{"compound": "4H-SiC(10-10) slab", "system": "slab thickness 5.4 Å, H-passivated", "method": "PET-MAD-S 1.6 (machine-learned potential)", "surface energy relative to the bulk and H2 molecules [J/m²]": 0.082}
{"compound": "SiGe", "space_group": "R-3m", "system": "(10-10) surface, 4.6 Å film, hydrogen-capped", "method": "PBE", "surface energy relative to the bulk and H2 molecules [J/m²]": 0.335}
{"compound": "monoclinic ordered Si0.5Sn0.5(010) slab", "space_group": "Cm", "system": "slab thickness 4.2 Å, H-passivated", "method": "PBEsol", "surface energy relative to the bulk and H2 molecules [J/m²]": 0.264}
{"compound": "hexagonal-diamond Ge(10-10) slab", "system": "slab thickness 13.9 Å, H-passivated", "method": "PBEsol", "surface energy relative to the bulk and H2 molecules [J/m²]": 0.336}
{"compound": "tetragonal SnSi2(100) slab", "space_group": "I-4m2", "system": "slab thickness 6.1 Å, H-passivated", "method": "r2SCAN", "surface energy relative to the bulk and H2 molecules [J/m²]": 0.212}
{"compound": "trigonal ordered Si0.5Ge0.25Sn0.25(11-20) slab", "space_group": "P3m1", "system": "slab thickness 4.1 Å, H-passivated", "method": "MACE-MPA-0 (machine-learned potential)", "surface energy relative to the bulk and H2 molecules [J/m²]": 0.117}
{"compound": "SnGe3", "space_group": "C2/m", "system": "(001) surface, 7.2 Å film, hydrogen-capped", "method": "PBEsol", "surface energy relative to the bulk and H2 molecules [J/m²]": 0.620}
{"compound": "trigonal SnSi2Ge3(11-20) slab", "space_group": "P3m1", "system": "slab thickness 8.1 Å, H-passivated", "method": "PBEsol", "surface energy relative to the bulk and H2 molecules [J/m²]": 0.266}
{"compound": "lonsdaleite (C)", "system": "(10-10) surface, slab thickness 8.7 Å, H-passivated", "method": "r2SCAN+D4", "remark": "doubtful: it includes the strain energy of another functional's geometry", "surface energy relative to the bulk and H2 molecules [J/m²]": -0.506}
{"compound": "zinc blende Sn0.5Ge0.5(110) slab", "system": "slab thickness 10.8 Å, H-passivated", "method": "PET-OMat-S (machine-learned potential)", "surface energy relative to the bulk and H2 molecules [J/m²]": 0.343}
{"compound": "trigonal SnGe2(11-20) slab", "space_group": "P-3m1", "system": "slab thickness 4.3 Å, H-passivated", "method": "PET-OMat-S (machine-learned potential)", "surface energy relative to the bulk and H2 molecules [J/m²]": 0.268}
{"compound": "trigonal Si3Ge2Sn(11-20) slab", "space_group": "P3m1", "system": "slab thickness 8.1 Å, H-passivated", "method": "PBEsol", "surface energy relative to the bulk and H2 molecules [J/m²]": 0.207}